Computed values

C on O's site with added H near the interface of amorphous HfO2 on amorphous InGaZn4O7 (0.2 Å into the amorphous HfO2 from interface 1) was studied in TASK (remark: one site in one model; shallow levels aren't counted; the passivant doesn't stay bonded at the defect; includes a wider rearrangement of the stack; its depth differs with its charge), where its stable charge state at the a-InGaZn₄O₇ VBM equals 7 e and its equilibrium charge state at EF = EC in a-InGaZn₄O₇ equals -1 e.